Calculated properties

crystal, space group, case, functional, remark, surface energy σ [J/m2], measured
CoNiSi4, P4/mmm, "(101) surface, 9.2 Å film", GGA-PBE, doubtful: it includes the strain energy of another functional's geometry, 1.24, -
monoclinic TiMoSi4 (titanium molybdenum silicide), P2/c, "(001) slab, film thickness 11.8 Å", GGA-PBE, doubtful: it includes the strain energy of another functional's geometry, 1.78, -
tetragonal Pt-Cu compound PtCu, P4mm, "(110) slab, film thickness 3.9 Å", PET-OMat-S (machine-learned potential), -, 1.82, -
monoclinic ZrO2, P21/c, "(100) surface, 10.1 Å film", revPBE, doubtful: it includes the strain energy of another functional's geometry, 1.33, "ZrO2 (monoclinic, P21/c): mean surface energy = 3.4 J/m² (surface enthalpy, anhydrous surface, averaged over facets, calorimetry on nanoparticles)"
WMo6, R-3, "(11-20) surface, 5.9 Å film", r2SCAN meta-GGA, doubtful: it includes the strain energy of another functional's geometry, 3.30, -
TaVO4, Cmmm, "(010) surface, 6.7 Å film", PET-OMat-S (machine-learned potential), -, 0.47, -
monoclinic Ag-Al compound Ag3Al4, C2/m, "(100) slab, film thickness 17.2 Å", GGA-PBEsol, -, 1.17, -
chalcopyrite CuInSe2, I-42d, "(110) surface, 8.3 Å film", PBE+D4, doubtful: it includes the strain energy of another functional's geometry, 0.54, -